DFT results

hexagonal Be2Tc (P6_3/mmc) / PBE / mass density: 6.59 g/cc / energy relative to the most stable decomposition products: -167 meV atom⁻¹ / atomization energy per atom: 5.18 eV per atom / density of states at the Fermi energy: 0.41 per eV per atom
LuNiIn (P-62m) / r2SCAN / G-modulus: 33 GPa / elastic modulus: 90 GPa
monoclinic GaMn2O4 (Cm) / r2SCAN / volume per atom: 10.9 Å³/atom
orthorhombic CeLi2Se3 (Cmmm) / r2SCAN+rVV10 / ΔEf: -1.60 eV per atom
Li5Ni2Fe2O10 (C2) / r2SCAN+U / ΔEf: -1.58 eV per atom
orthorhombic B3O4F (Pnma) / r2SCAN / mass density: 2.04 g/cc / energy relative to the most stable decomposition products: 1 meV atom⁻¹ / atomization energy per atom: 6.47 eV per atom
Na11Ni4Te3O19 (P1) / r2SCAN+U / calculated direct gap Eg^dir: 1.00 eV
monoclinic V2O5H3 (Cm) / r2SCAN / net spin moment: 0.00 μ_B/atom